1. Sr$_2$CuO$_3$ (Immm, orthorhombic), neutral missing oxygen atom (VO) (next to 2 Cu), 30-atom host supercell, chemical potentials taken from the elemental phases: r²SCAN (remark: doubtful: it includes the strain energy of another functional's geometry) formation energy 2.8 eV
2. InGaSSe (R3m, rhombohedral), nanosheet, 1L nanosheet: PBE+D3 (remark: doubtful) ionization energy 5.8 eV
3. GeBi$_2$SeTe$_3$ (R3m, rhombohedral), nanosheet, N = 2 layers: vdW-DF-C09 cleavage energy 0.5 J/m²
4. SnGe$_7$ (R3m, rhombohedral), antimony at the germanium position (SbGe) (site 6 of 7), 1 out of 28: r²SCAN lattice constant a 4.132 Å, lattice constant c 40.46 Å, mean distance from the doped site to its 4 nearest neighbours 2.668 Å, change in volume per atom 2.353 %
5. Re$_3$MoSb$_2$S$_4$ (Pm, monoclinic): MACE-MPA-0 (machine-learned potential) volume 19 Å³ per atom
6. TiVO$_4$ (Pc, monoclinic), (010)-oriented surface, 9.1 Å thick film: r²SCAN magnetic moment 0.2 μB per atom
7. Sr3P4 (Fdd2), (010) surface, 12.9 Å film: PBE+D3(BJ) calculated smallest direct gap 0.964 eV
8. NaCl-type LiI, (110)-oriented surface, 8.4 Å thick film: RPBE ionization energy 5.9 eV; vs observed: LiI (Fm-3m): ionisation energy 7.3 eV (photoemission threshold)
9. Ga$_3$SbAs$_2$ (P3m1, trigonal), neutral missing antimony atom (VSb), 24-atom host supercell, chemical potentials taken from the elemental phases: r²SCAN (remark: doubtful: it includes the strain energy of another functional's geometry) formation energy 3.0 eV
10. In$_2$AlGaS$_6$ (P1, triclinic): r²SCAN density 3.508 g/cm³, mean distance to the nearest neighbour 2.276 Å, lattice constant a 6.760 Å, lattice constant b 6.760 Å, lattice constant c 7.257 Å, mean distance from Ga to its 4 nearest neighbours 2.299 Å
11. Tl$_9$SbAs$_2$S$_9$ (P3m1, trigonal): GGA-PBE formation energy -0.3 eV per atom
12. α-Ta2C (P-3m1), (10-10) surface, 16.1 Å film: GGA-PBE density of states within about 0.2 eV of the Fermi level 0.582 states/eV per atom
13. SnGeN$_2$ (Ima2, orthorhombic), (010)-oriented surface, 7.8 Å thick film: DFT-LDA (remark: doubtful: it includes the strain energy of another functional's geometry) surface energy 1.2 J/m²
14. VMo$_2$GeSi$_5$ (Cm, monoclinic): r²SCAN density of states within about 0.2 eV of the Fermi level 0.324 states/eV per atom
15. NiPt (R$\bar{3}$m, rhombohedral), (10$\bar{1}$0)-oriented surface, 3.9 Å thick film: GGA-PBEsol work function 5.3 eV
16. bcc Fe: optB88-vdW density of states within about 0.2 eV of the Fermi level 0.927 states/eV per atom, mean Fermi velocity 4.239 10⁵ m/s, spin polarisation near the Fermi level 45.03 %, largest spin moment on one atom 2.111 μB; vs observed: ordered moment 2.22 μB (bcc, for Fe, polarised neutron diffraction)
17. NbH (I4/mmm, tetragonal), tantalum at the niobium position (TaNb), 1 out of 16: r²SCAN (remark: doubtful: the cells may differ in a second way, such as a distortion that only some of them made, so their differences needn't come from the stated change) density of states within about 0.4 eV of the Fermi level 0.385 states/eV per atom
18. Ga4AlSb5 (Imm2): GGA-PBE elastic Debye temperature 253.3 K
19. Ti$_6$CN$_5$ (P$\bar{1}$, triclinic), fluorine at the nitrogen position (FN) (site 1 of 3), 1 out of 10: GGA-PBEsol substitution energy 0.0 eV
20. zinc-blende AlN, (110)-oriented surface, 13.8 Å thick film: PBE+D3(BJ) electron affinity 2.8 eV; vs observed: AlN (wurtzite, P63mc): electron affinity 1.9 eV (298 K)
21. Ni2Cu5 (C2/m), (100) surface, 8.2 Å film: GGA-PBEsol density of states within about 0.2 eV of the Fermi level 0.663 states/eV per atom
22. BaPtSb (P$\bar{6}$m2, hexagonal), neutral missing platinum atom (VPt), supercell size: 24 atoms: GGA-PBE (remark: doubtful) density of states within about 0.4 eV of the Fermi level 0.556 states/eV per atom
23. L10 CoPt (P4/mmm), (110) surface, 11.4 Å film: MEAM (force field) surface energy 2.4 J/m²
24. GeSiO$_4$ (P$\bar{4}$2$_1$m, tetragonal), (100)-oriented surface, 6.5 Å thick film: HSE06@PBE ionization energy 9.9 eV